Calculated properties

A surface O atom (bonded to 3 Al, and to S of the adsorbate; 0.1 Å below the adsorbate-free surface's top heavy atom) beside adsorbed atomic S on bare, unpassivated (0001) surface of the α polymorph of Al2O3 (coverage 0.73 × 10¹⁴ cm⁻²) was studied in r²SCAN+rVV10, where its shortest bond length O-Al equals 1.84 Å, its longest bond length O-Al equals 2.01 Å and its bond length O-S (to the adsorbate) equals 1.81 Å.